According to r²SCAN, strontium aluminum niobate (space group No. 123) (-2% uniaxial strain parallel to [001]) has an energy relative to the unstrained structure of 4.167 meV atom⁻¹ and a longitudinal stress in uniaxial tension (+) or compression (−) of -5.516 GPa.
At the r²SCAN level, Sn3GeSi8 (space group No. 8) (-2.25% uniaxial strain parallel to [001]) shows a lattice parameter a of 11.24 Å, a unit cell dimension b of 4.034 Å, a lattice parameter c of 13.21 Å, a crystal density of 3.624 g/cm^3, a mean nearest-neighbour distance of 2.411 Å and a minimum first-shell distance around Sn of 2.505 Å.
At the GGA-PBEsol level, ordered Hf0.5Zr0.25Ti0.25O2 (space group No. 6) (+1% uniaxial strain parallel to [001]) shows a calculated energy band gap of 3.45 eV.
According to HSE12, MgSc2Fe (space group P4/mmm) (+1% biaxial strain in the (001) plane) has a minimum optical phonon frequency ω_min at the Γ point (imaginary modes negative) of 169.7 cm^-1.